GFN1-xTB (tight binding) gives CaF2-type cobalt disilicide (remark: without LO-TO splitting) a maximum zone-center phonon frequency (no LO-TO splitting) of 337 cm⁻¹.
SevenNet-l3i5 (machine-learned potential) predicts that trigonal InAlBi2 (P3m1) (remark: without LO-TO splitting) has a maximum zone-center phonon frequency (no LO-TO splitting) of 191 cm⁻¹.
MEAM (force field) predicts that delta-titanium(III) nitride (under uniaxial strain of +1.5% in the [111] direction, other dimensions fixed) (remark: without LO-TO splitting) has a maximum zone-center phonon frequency (no LO-TO splitting) of 534 cm⁻¹.
CHGNet 0.3.0 (machine-learned potential) gives orthorhombic TaNbO4 (Cmmm) (remark: without LO-TO splitting) a maximum zone-center phonon frequency (no LO-TO splitting) of 473 cm⁻¹.